Calculated properties

MACE-MPA-0 (machine-learned potential) predicts that Sn2GeSiO8 (Cmm2) (+2% biaxial strain in the (001) plane) has a strain-induced change in total energy of 7.672 meV per atom and a mean in-plane stress σ_∥ (positive = tensile) of 5.482 GPa.
PET-OMAD-S (machine-learned potential) gives ordered Ta₀.₅Nb₀.₅N (P6̄m2, no. 187) (-1% uniaxial strain along [0001]) a strain-induced change in total energy of 1.945 meV per atom and an applied uniaxial stress (σ > 0 for tension) of -6.072 GPa.
PBEsol predicts that ScAlO3 (R3c) (-1.6% biaxial strain in the (0001) plane) has a strain-induced change in total energy of 7.879 meV per atom and a mean in-plane stress σ_∥ (positive = tensile) of -8.062 GPa.
PET-OMat-S (machine-learned potential) gives FeCo₄Ni₃ (P3m1, no. 156) (+1.8% shear strain between [11-20] and [1-100]) a strain-induced change in total energy of 0.933 meV per atom and a shearing stress of 1.540 GPa.
PET-OMat-S (machine-learned potential) predicts that Pt3PdGeSi3 (Pm) (+3% biaxial strain in the (100) plane) has a strain-induced change in total energy of 13.35 meV per atom and a mean in-plane stress σ_∥ (positive = tensile) of 4.292 GPa.
PET-OMAD-S (machine-learned potential) predicts that B4 magnesium monoxide (+2% biaxial strain in the (10-10) plane, other dimensions held) has a strain-induced change in total energy of 7.111 meV per atom and a mean in-plane stress σ_∥ (positive = tensile) of 4.604 GPa.
Stillinger-Weber (force field) gives gallium mononitride (+3% shear strain between [1-100] and [0001]) a strain-induced change in total energy of 3.128 meV per atom and a shearing stress of 2.898 GPa.
rigid-ion Morse (force field) predicts that ordered Zr₀.₂₅Ti₀.₇₅O₂ (C2/m, no. 12) (+1% biaxial strain in the (001) plane) has a strain-induced change in total energy of 2.574 meV per atom and a mean in-plane stress σ_∥ (positive = tensile) of 3.708 GPa.
PBE gives ordered AlP₀.₅Sb₀.₅ (P4̄m2, no. 115) (-1.2% uniaxial strain along [100]) a strain-induced change in total energy of 1.184 meV per atom and an applied uniaxial stress (σ > 0 for tension) of -1.203 GPa.
SevenNet-0 (machine-learned potential) predicts that CoNiSi₄ (P4/mmm, no. 123) (-0.75% uniaxial strain along [100]) has a strain-induced change in total energy of 0.139 meV per atom and an applied uniaxial stress (σ > 0 for tension) of -0.416 GPa.
PBEsol predicts that wurtzite aluminum monophosphide (+3% uniaxial strain along [11-20], other dimensions held) has a strain-induced change in total energy of 8.378 meV per atom and an applied uniaxial stress (σ > 0 for tension) of 4.282 GPa.
PET-OMat-S (machine-learned potential) gives KLaTi₂O₆ (P4/mmm, no. 123) (-0.8% biaxial strain in the (001) plane) a strain-induced change in total energy of 1.538 meV per atom and a mean in-plane stress σ_∥ (positive = tensile) of -2.552 GPa.
SevenNet-0 (machine-learned potential) predicts that RuCo₂Ni₂Si₁₀ (I4mm, no. 107) (-0.75% biaxial strain in the (001) plane) has a strain-induced change in total energy of 0.237 meV per atom and a mean in-plane stress σ_∥ (positive = tensile) of -0.374 GPa.
SevenNet-0 (machine-learned potential) gives TaNbAsP (Imm2, no. 44) (-3.6% biaxial strain in the (010) plane, other dimensions held) a strain-induced change in total energy of 48.77 meV per atom and a mean in-plane stress σ_∥ (positive = tensile) of -13.56 GPa.
MACE-MPA-0+D3(BJ) (machine-learned potential) predicts that Y₃In₄AlN₈ (C222, no. 21) (+4.5% uniaxial strain along [100]) has a strain-induced change in total energy of 15.75 meV per atom and an applied uniaxial stress (σ > 0 for tension) of 8.243 GPa.
PBE predicts that Hg₂ZnS₂Se (P3m1, no. 156) (-3% uniaxial strain along [1-100], other dimensions held) has a strain-induced change in total energy of 5.432 meV per atom and an applied uniaxial stress (σ > 0 for tension) of -2.301 GPa.
LDA gives BiSbSe₂Te (R3m, no. 160) (+1.2% biaxial strain in the (0001) plane) a strain-induced change in total energy of 2.117 meV per atom and a mean in-plane stress σ_∥ (positive = tensile) of 0.992 GPa.
PBE+D3(BJ) gives Zn2PCl (P3m1) (+1% biaxial strain in the (0001) plane) a strain-induced change in total energy of 1.888 meV per atom and a mean in-plane stress σ_∥ (positive = tensile) of 1.336 GPa.
PBE+D3(BJ) gives Ga₂Al₂Sb₃P (P3m1, no. 156) (-3% biaxial strain in the (0001) plane) (remark: doubtful: it includes the strain energy of another functional's geometry) a strain-induced change in total energy of 27.02 meV per atom.
rigid-ion Morse (force field) predicts that Ba₂SrTi₃O₉ (P4mm, no. 99) (+0.5% biaxial strain in the (100) plane) (remark: doubtful) has a strain-induced change in total energy of 0.424 meV per atom and a mean in-plane stress σ_∥ (positive = tensile) of 1.073 GPa.
PET-MAD-S 1.6 (machine-learned potential) predicts that α-quartz silicon(IV) oxide (-1% biaxial strain in the (0001) plane) has a strain-induced change in total energy of 0.721 meV per atom and a mean in-plane stress σ_∥ (positive = tensile) of -0.922 GPa.
MACE-MPA-0 (machine-learned potential) predicts that Ta₃NbN₄O₄ (Cm, no. 8) (+3% biaxial strain in the (001) plane) has a strain-induced change in total energy of 28.11 meV per atom and a mean in-plane stress σ_∥ (positive = tensile) of 10.54 GPa.
PBE+D3(BJ) gives TiSnS2Se2 (P3m1) (-1% biaxial strain in the (0001) plane) a strain-induced change in total energy of 2.201 meV per atom and a mean in-plane stress σ_∥ (positive = tensile) of -1.428 GPa.
Stillinger-Weber (force field) predicts that CdZnSSe (Pmm2, no. 25) (+2% biaxial strain in the (010) plane) has a strain-induced change in total energy of 7.943 meV per atom and a mean in-plane stress σ_∥ (positive = tensile) of 2.645 GPa.